Relaxed structures from a DFT study of interstitial Ga at the 90° Shockley partial in Si (Fd-3m)

They can include metastable forms and reference structures, such as a clean host or a free molecule. Learned potentials proposed many of the starting structures, and made any amorphous part.

The defect in the dipole's cell (GaSi576, charge -1), relaxed in r2SCAN:
577
Lattice="18.8602 -18.9094 0.0129 21.0645 18.9094 -0.0214 0 0 15.3992" pbc="T T T"
Si 19.64 -16.148 0.014
Si 21.827 -15.346 0.019
Si 15.063 -13.003 0.009
Si 21.736 -12.989 0.016
Si 17.285 -12.206 0.016
Si 23.92 -12.159 0.016
Si 10.538 -9.872 0.021
Si 17.26 -9.841 0.014
Si 23.898 -9.818 0.015
Si 19.486 -9.054 0.016
Si 19.519 -6.695 0.019
Si 26.128 -6.699 0.011
Si 8.261 -5.885 0.011
Si 15.069 -5.901 0.01
Si 21.746 -5.902 0.018
Si 28.34 -5.944 0.032
Si 15.169 -3.535 0.011
Si 21.852 -3.546 0.022
Si 3.687 -2.755 0.018
Si 17.443 -2.761 0.014
Si 24.081 -2.749 0.021
Si 17.735 -0.412 0.022
Si 24.317 -0.397 0.027
Si 1.098 0.4 0.026
Si 19.971 0.396 0.009
Si 26.557 0.393 0.003
Si 20.249 2.746 0.017
Si 26.943 2.734 0.038
Si 7.337 2.792 0.004
Si 13.739 2.891 0.022
Si 22.495 3.546 0.02
Si 36.218 3.54 -0.005
Si 15.948 3.598 0.014
Si 16.014 5.933 0.013
Si 22.612 5.904 0.013
Si 31.586 6.64 0.004
Si 18.224 6.705 0.008
Si 24.856 6.684 0.017
Si 24.89 9.05 0.007
Si 11.643 9.063 -0.007
Si 18.251 9.05 0.005
Si 13.854 9.812 0.025
Si 20.459 9.844 0.001
Si 27.127 9.832 0.016
Si 20.43 12.197 -0.005
Si 27.104 12.206 0.001
Si 16.033 12.922 -0.013
Si 22.636 12.995 -0.007
Si 22.545 15.354 -0.012
Si 28.387 -3.605 0.053
Si 30.601 -2.91 0.149
Si 3.359 -0.395 0.08
Si 7.631 0.429 0.072
Si 29.24 3.461 0.105
Si 29.33 5.844 0.05
Si 13.838 12.142 0.053
Si 13.344 0.609 0.27
Si 30.994 -0.644 0.552
Si 11.132 0.615 1.261
Si 33.27 -0.586 1.555
Si 11.721 -3.428 1.81
Si 10.573 2.867 1.764
Si 16.323 -16.146 1.931
Si 18.523 -15.346 1.941
Si 18.419 -12.989 1.938
Si 25.023 -12.957 1.927
Si 13.887 -12.266 1.934
Si 20.626 -12.198 1.94
Si 13.888 -9.872 1.93
Si 20.596 -9.842 1.938
Si 27.187 -9.817 1.913
Si 16.128 -9.069 1.942
Si 29.406 -9.097 1.932
Si 9.427 -9.04 1.947
Si 22.804 -9.042 1.942
Si 29.405 -6.778 1.941
Si 16.165 -6.692 1.946
Si 22.833 -6.692 1.942
Si 9.435 -6.637 1.934
Si 18.412 -5.912 1.945
Si 25.048 -5.909 1.937
Si 11.688 -5.827 1.873
Si 25.135 -3.558 1.945
Si 4.839 -3.532 1.947
Si 33.733 -2.869 1.888
Si 20.766 -2.754 1.947
Si 14.058 -2.705 1.915
Si 27.546 -0.42 1.94
Si 23.235 0.406 1.941
Si 37.727 0.405 1.898
Si 16.96 2.747 1.943
Si 4.075 2.763 1.934
Si 32.71 3.372 1.912
Si 19.183 3.543 1.944
Si 6.226 3.61 1.908
Si 12.707 3.728 1.927
Si 32.707 5.79 1.915
Si 19.294 5.897 1.935
Si 25.968 5.892 1.947
Si 12.732 6.035 1.935
Si 14.949 6.729 1.938
Si 21.517 6.696 1.937
Si 8.34 6.77 1.867
Si 14.958 9.054 1.944
Si 21.557 9.055 1.93
Si 17.157 9.837 1.93
Si 23.78 9.85 1.93
Si 17.127 12.178 1.924
Si 23.759 12.213 1.922
Si 19.316 12.985 1.917
Si 25.982 13.012 1.926
Si 19.222 15.336 1.904
Si 21.405 16.144 1.909
Si 21.094 18.503 1.918
Si 31.604 -6.028 2.016
Si 18.516 -3.549 1.952
Si 27.347 -2.782 1.97
Si 7.063 -2.705 1.958
Si 14.525 -0.376 2.015
Si 20.993 -0.399 1.957
Si 4.487 0.417 1.999
Si 16.742 0.394 1.97
Si 30.344 2.634 2.027
Si 23.574 2.753 1.956
Si 25.853 3.523 1.966
Si 28.233 6.657 1.974
Si 28.256 9.047 1.951
Si 31.582 -3.708 2.081
Si 6.798 -0.338 2.108
Si 29.765 0.316 2.296
Si 11.236 -0.344 3.469
Si 34.232 0.331 3.598
Si 36.557 -0.417 3.745
Si 9.466 3.685 3.7
Si 26.088 -9.069 3.847
Si 12.773 -9.04 3.848
Si 12.791 -6.639 3.828
Si 34.811 -3.597 3.843
Si 10.663 -2.651 3.758
Si 1.11 0.407 3.838
Si 26.489 0.372 3.841
Si 33.972 2.697 3.808
Si 13.679 2.78 3.834
Si 36.2 3.523 3.826
Si 9.448 6.01 3.769
Si 20.419 12.192 3.842
Si 16.021 12.964 3.844
Si 22.624 12.988 3.843
Si 22.527 15.344 3.833
Si 18.109 16.147 3.817
Si 19.647 -16.145 3.866
Si 21.832 -15.341 3.87
Si 15.056 -13.018 3.855
Si 21.732 -12.991 3.865
Si 17.281 -12.22 3.862
Si 23.924 -12.193 3.862
Si 10.543 -9.878 3.864
Si 17.259 -9.854 3.862
Si 23.889 -9.85 3.862
Si 19.484 -9.064 3.864
Si 19.52 -6.704 3.865
Si 26.093 -6.741 3.86
Si 28.308 -6.039 3.861
Si 15.053 -5.877 3.87
Si 21.744 -5.906 3.867
Si 8.325 -5.802 3.868
Si 28.324 -3.732 3.872
Si 21.846 -3.551 3.868
Si 15.126 -3.499 3.878
Si 8.315 -3.388 3.856
Si 3.661 -2.762 3.86
Si 24.071 -2.759 3.868
Si 17.418 -2.75 3.879
Si 3.341 -0.402 3.867
Si 17.696 -0.399 3.943
Si 24.271 -0.403 3.866
Si 13.431 0.422 3.91
Si 19.953 0.397 3.907
Si 20.246 2.747 3.874
Si 26.964 2.703 3.896
Si 7.294 2.895 3.86
Si 15.896 3.542 3.863
Si 22.489 3.55 3.875
Si 29.346 5.817 3.912
Si 15.993 5.892 3.86
Si 22.617 5.911 3.863
Si 31.602 6.625 3.854
Si 18.206 6.681 3.858
Si 24.861 6.701 3.864
Si 11.641 6.771 3.857
Si 18.241 9.03 3.85
Si 11.64 9.09 3.863
Si 24.905 9.073 3.855
Si 13.862 9.803 3.875
Si 20.446 9.836 3.852
Si 27.145 9.876 3.863
Si 13.851 12.123 3.9
Si 27.146 12.264 3.851
Si 30.462 -2.879 4.007
Si 29.313 3.411 3.98
Si 7.711 0.606 4.122
Si 29.894 -0.628 4.506
Si 9.911 0.609 5.128
Si 27.694 -0.611 5.568
Si 33.435 -0.428 5.649
Si 10.442 2.853 5.633
Si 11.712 -3.439 5.744
Si 37.688 0.39 5.677
Si 8.355 6.75 5.72
Si 19.222 15.345 5.745
Si 21.101 18.511 5.726
Si 16.291 -16.159 5.779
Si 18.501 -15.36 5.788
Si 18.408 -13.001 5.791
Si 25.021 -12.942 5.801
Si 13.936 -12.216 5.785
Si 20.617 -12.21 5.791
Si 20.586 -9.854 5.792
Si 13.912 -9.838 5.773
Si 27.194 -9.826 5.767
Si 9.43 -9.053 5.793
Si 16.148 -9.054 5.786
Si 22.794 -9.059 5.787
Si 29.401 -9.065 5.798
Si 9.435 -6.651 5.788
Si 16.18 -6.686 5.785
Si 22.818 -6.713 5.793
Si 29.401 -6.744 5.806
Si 31.61 -6.014 5.827
Si 18.425 -5.91 5.79
Si 25.029 -5.941 5.787
Si 11.683 -5.837 5.768
Si 18.532 -3.551 5.792
Si 25.091 -3.605 5.797
Si 4.823 -3.543 5.777
Si 27.302 -2.896 5.784
Si 20.78 -2.754 5.797
Si 33.709 -2.793 5.755
Si 7.033 -2.707 5.771
Si 14.019 -2.7 5.828
Si 21.044 -0.403 5.812
Si 4.33 0.412 5.814
Si 23.275 0.406 5.804
Si 16.94 2.743 5.796
Si 4.08 2.775 5.782
Si 23.582 2.755 5.796
Si 19.169 3.535 5.793
Si 25.857 3.532 5.797
Si 32.852 3.497 5.779
Si 6.235 3.633 5.803
Si 12.654 3.584 5.762
Si 12.7 5.929 5.769
Si 19.289 5.893 5.785
Si 25.965 5.899 5.79
Si 32.778 5.872 5.776
Si 14.918 6.678 5.783
Si 21.514 6.691 5.785
Si 28.225 6.666 5.808
Si 14.946 9.011 5.788
Si 21.553 9.05 5.776
Si 28.255 9.052 5.787
Si 17.146 9.815 5.769
Si 23.776 9.843 5.777
Si 17.126 12.159 5.754
Si 23.752 12.206 5.767
Si 19.311 12.987 5.76
Si 25.972 13.006 5.769
Si 21.409 16.149 5.754
Si 31.588 -3.691 5.868
Si 6.535 -0.372 5.88
Si 16.579 0.401 5.87
Si 30.623 2.677 5.877
Si 14.259 -0.339 5.961
Si 31.254 0.368 6.102
Si 9.815 -0.373 7.312
Si 10.411 -2.682 7.6
Si 36.734 -0.414 7.642
Si 26.739 0.34 7.575
Si 34.521 0.362 7.558
Si 9.461 3.677 7.593
Si 9.438 6 7.648
Si 19.64 -16.147 7.714
Si 21.827 -15.346 7.718
Si 15.066 -13.004 7.718
Si 21.736 -12.988 7.717
Si 17.288 -12.207 7.719
Si 23.921 -12.158 7.717
Si 10.549 -9.874 7.721
Si 17.261 -9.841 7.717
Si 23.9 -9.817 7.716
Si 12.785 -9.059 7.702
Si 19.486 -9.054 7.718
Si 26.107 -9.034 7.693
Si 12.816 -6.672 7.68
Si 19.522 -6.694 7.721
Si 26.132 -6.694 7.711
Si 8.262 -5.883 7.711
Si 15.072 -5.9 7.713
Si 21.749 -5.901 7.72
Si 28.346 -5.931 7.729
Si 28.398 -3.588 7.738
Si 34.826 -3.637 7.651
Si 8.188 -3.51 7.699
Si 15.172 -3.534 7.714
Si 21.857 -3.542 7.726
Si 3.686 -2.752 7.714
Si 17.447 -2.76 7.72
Si 24.091 -2.75 7.721
Si 17.745 -0.411 7.734
Si 24.432 -0.404 7.664
Si 1.102 0.401 7.705
Si 19.988 0.393 7.73
Si 20.247 2.745 7.717
Si 27.008 2.701 7.68
Si 34.007 2.695 7.712
Si 7.337 2.792 7.704
Si 13.736 2.892 7.725
Si 29.325 3.432 7.731
Si 22.49 3.543 7.717
Si 36.219 3.538 7.703
Si 15.944 3.599 7.717
Si 29.355 5.832 7.717
Si 16.013 5.933 7.714
Si 22.611 5.903 7.712
Si 31.61 6.631 7.707
Si 11.641 6.743 7.69
Si 18.222 6.706 7.706
Si 24.854 6.686 7.714
Si 11.641 9.067 7.698
Si 18.25 9.051 7.697
Si 24.889 9.052 7.704
Si 13.86 9.792 7.708
Si 20.456 9.847 7.697
Si 27.123 9.842 7.707
Si 13.85 12.114 7.719
Si 20.429 12.2 7.684
Si 27.102 12.214 7.696
Si 16.031 12.935 7.671
Si 22.634 12.999 7.69
Si 22.544 15.356 7.681
Si 18.12 16.13 7.669
Si 30.618 -2.868 7.827
Si 3.361 -0.393 7.768
Si 7.631 0.429 7.771
Si 13.341 0.61 7.973
Si 31.16 -0.611 8.262
Si 11.129 0.616 8.963
Si 33.361 -0.612 9.334
Si 11.721 -3.427 9.51
Si 10.572 2.867 9.466
Si 16.32 -16.148 9.644
Si 18.52 -15.346 9.641
Si 18.419 -12.989 9.642
Si 25.022 -12.956 9.628
Si 13.896 -12.261 9.644
Si 20.627 -12.196 9.641
Si 13.894 -9.868 9.635
Si 20.599 -9.84 9.64
Si 27.185 -9.815 9.616
Si 16.133 -9.064 9.645
Si 29.399 -9.085 9.637
Si 9.431 -9.044 9.645
Si 22.807 -9.038 9.642
Si 29.398 -6.762 9.649
Si 16.172 -6.688 9.649
Si 22.841 -6.688 9.644
Si 9.437 -6.64 9.632
Si 18.42 -5.907 9.648
Si 25.056 -5.902 9.639
Si 11.688 -5.826 9.573
Si 25.152 -3.551 9.647
Si 4.836 -3.532 9.645
Si 33.779 -2.905 9.597
Si 14.058 -2.704 9.616
Si 27.587 -0.43 9.609
Si 23.362 0.391 9.624
Si 37.76 0.406 9.571
Si 23.602 2.746 9.627
Si 4.074 2.764 9.633
Si 16.96 2.751 9.645
Si 32.717 3.365 9.636
Si 19.185 3.545 9.643
Si 25.879 3.502 9.616
Si 6.225 3.611 9.608
Si 12.705 3.728 9.629
Si 32.725 5.784 9.63
Si 19.294 5.9 9.633
Si 25.98 5.879 9.625
Si 12.731 6.035 9.636
Si 14.948 6.73 9.638
Si 21.517 6.698 9.635
Si 28.238 6.661 9.644
Si 8.339 6.771 9.569
Si 28.258 9.049 9.626
Si 14.958 9.056 9.642
Si 21.555 9.057 9.626
Si 17.158 9.834 9.621
Si 23.779 9.85 9.627
Si 17.131 12.172 9.605
Si 23.757 12.214 9.62
Si 19.321 12.976 9.609
Si 25.981 13.012 9.625
Si 19.233 15.323 9.589
Si 21.411 16.143 9.602
Si 21.116 18.504 9.598
Si 31.621 -6.086 9.675
Si 31.642 -3.785 9.696
Si 18.529 -3.543 9.655
Si 27.369 -2.78 9.664
Si 7.06 -2.705 9.656
Si 20.784 -2.75 9.653
Si 14.525 -0.376 9.717
Si 21.075 -0.4 9.65
Si 4.482 0.417 9.696
Si 16.741 0.397 9.673
Si 30.358 2.657 9.711
Si 6.794 -0.338 9.806
Si 29.769 0.343 9.833
Si 11.231 -0.344 11.168
Si 34.43 0.305 11.298
Si 36.687 -0.451 11.448
Si 9.464 3.685 11.4
Si 26.095 -9.051 11.549
Si 12.773 -9.036 11.549
Si 12.793 -6.636 11.528
Si 34.859 -3.647 11.534
Si 10.66 -2.652 11.457
Si 1.109 0.406 11.537
Si 33.942 2.642 11.544
Si 13.68 2.78 11.534
Si 36.181 3.521 11.53
Si 9.447 6.009 11.469
Si 18.24 9.033 11.548
Si 24.908 9.064 11.547
Si 20.419 12.19 11.542
Si 27.146 12.254 11.546
Si 16.04 12.927 11.538
Si 22.624 12.986 11.543
Si 22.525 15.343 11.533
Si 18.151 16.113 11.52
Si 19.647 -16.144 11.565
Si 21.832 -15.338 11.57
Si 15.061 -13.018 11.565
Si 21.735 -12.987 11.566
Si 17.281 -12.214 11.565
Si 23.927 -12.185 11.563
Si 10.547 -9.882 11.565
Si 17.266 -9.848 11.564
Si 23.897 -9.84 11.563
Si 19.491 -9.056 11.565
Si 19.532 -6.696 11.567
Si 26.109 -6.718 11.565
Si 28.316 -5.98 11.573
Si 15.055 -5.873 11.569
Si 21.758 -5.894 11.569
Si 8.324 -5.805 11.565
Si 28.37 -3.655 11.587
Si 15.129 -3.497 11.577
Si 21.874 -3.539 11.573
Si 8.312 -3.39 11.555
Si 30.588 -3.011 11.627
Si 3.66 -2.764 11.561
Si 17.422 -2.746 11.577
Si 24.108 -2.74 11.576
Si 3.339 -0.403 11.566
Si 17.717 -0.397 11.631
Si 24.39 -0.391 11.59
Si 13.427 0.422 11.608
Si 19.986 0.396 11.586
Si 26.645 0.397 11.588
Si 20.263 2.748 11.565
Si 26.961 2.744 11.565
Si 7.292 2.894 11.56
Si 15.896 3.548 11.564
Si 22.512 3.542 11.558
Si 29.25 3.485 11.603
Si 15.991 5.899 11.563
Si 22.624 5.906 11.554
Si 29.336 5.853 11.581
Si 31.605 6.624 11.562
Si 18.206 6.684 11.557
Si 24.87 6.688 11.551
Si 11.64 6.773 11.557
Si 11.639 9.093 11.562
Si 13.862 9.804 11.576
Si 20.447 9.835 11.552
Si 27.149 9.863 11.555
Si 13.856 12.123 11.596
Si 30.541 -0.726 11.748
Si 7.705 0.604 11.823
Si 32.022 0.834 12.429
Si 9.906 0.608 12.828
Si 10.442 2.852 13.332
Si 11.711 -3.439 13.443
Si 33.765 -2.872 13.448
Si 33.612 -0.539 13.358
Si 37.722 0.393 13.402
Si 8.355 6.752 13.419
Si 21.12 18.512 13.443
Si 16.294 -16.156 13.471
Si 18.503 -15.358 13.488
Si 18.412 -12.996 13.49
Si 25.022 -12.941 13.5
Si 13.923 -12.212 13.483
Si 20.622 -12.201 13.491
Si 13.913 -9.838 13.471
Si 20.596 -9.842 13.491
Si 27.195 -9.825 13.466
Si 9.426 -9.053 13.49
Si 29.4 -9.06 13.495
Si 16.147 -9.05 13.484
Si 22.805 -9.041 13.487
Si 9.434 -6.651 13.487
Si 16.183 -6.683 13.483
Si 22.841 -6.688 13.493
Si 29.402 -6.736 13.505
Si 31.617 -6.021 13.536
Si 18.427 -5.906 13.488
Si 25.056 -5.896 13.491
Si 11.681 -5.837 13.466
Si 4.822 -3.55 13.477
Si 18.536 -3.548 13.488
Si 25.162 -3.544 13.502
Si 27.385 -2.772 13.515
Si 7.031 -2.709 13.471
Si 14.018 -2.7 13.524
Si 20.785 -2.75 13.491
Si 21.057 -0.399 13.498
Si 27.709 -0.427 13.546
Si 4.323 0.41 13.518
Si 23.29 0.409 13.492
Si 16.948 2.744 13.491
Si 4.078 2.775 13.482
Si 23.589 2.759 13.494
Si 19.181 3.536 13.486
Si 25.858 3.537 13.497
Si 32.791 3.466 13.485
Si 6.234 3.633 13.503
Si 12.654 3.583 13.46
Si 12.701 5.928 13.466
Si 19.293 5.895 13.482
Si 25.965 5.901 13.488
Si 32.77 5.86 13.494
Si 14.915 6.687 13.488
Si 21.52 6.687 13.48
Si 28.225 6.663 13.508
Si 14.941 9.025 13.498
Si 21.556 9.047 13.475
Si 28.253 9.047 13.488
Si 17.149 9.808 13.475
Si 23.78 9.836 13.474
Si 17.13 12.149 13.464
Si 23.753 12.2 13.466
Si 19.316 12.976 13.469
Si 25.974 12.996 13.469
Si 19.234 15.329 13.461
Si 21.415 16.147 13.462
Si 31.618 -3.704 13.587
Si 6.529 -0.374 13.582
Si 16.583 0.402 13.555
Ga 30.437 2.71 13.555
Si 14.261 -0.338 13.653
Si 29.976 0.255 13.901
Si 9.814 -0.374 15.012
Si 10.411 -2.683 15.299
Si 34.534 0.385 15.27
Si 9.461 3.677 15.291
Si 9.439 6 15.346
Si 12.778 -9.061 15.397
Si 26.105 -9.037 15.391
Si 12.813 -6.675 15.378
Si 34.831 -3.656 15.38
Si 8.188 -3.511 15.399
Si 36.736 -0.415 15.356
Si 34.004 2.709 15.385
Si 11.643 6.741 15.386
Si 18.119 16.129 15.378
